Calculated properties

monoclinic P4Ru by G0W0 from r2SCAN, with spin-orbit coupling where it matters, averaged at 300 K, over all directions -> average hole effective mass (G0W0) 0.75 m₀